Simulation summary

r2SCAN+D3(BJ) gives HgSiF6 [P4/mmm] a volume per atom of 18 Å³/atom.
DFT-PBEsol predicts that Sr2ZrTiO6 [Amm2] has a lattice parameter a of 7.941 Å, a b of 5.730 Å, a lattice parameter c of 5.792 Å, a crystallographic density Dx of 5.171 g/cc, an average nearest-neighbor distance of 2.063 Å and a shortest interatomic distance involving Ti of 1.853 Å.
DFT-PBEsol predicts that rutile-type silica (at 4 GPa) has a frequency of the lowest Γ-point optical mode (negative values denote imaginary frequencies) of 211.4 cm^-1 and an average high-frequency dielectric constant of 3.449. As measured, SiO2 (amorphous) at ambient pressure has an electronic permittivity of 2.15 (high-frequency dielectric constant).
DFT-PBE predicts that NaLaZr2O6 [I-42m] has a crystallographic density Dx of 5.301 g/cc, an average nearest-neighbor distance of 2.195 Å, a lattice parameter a of 5.735 Å, a lattice parameter c of 8.389 Å and a shortest interatomic distance involving Zr of 2.097 Å.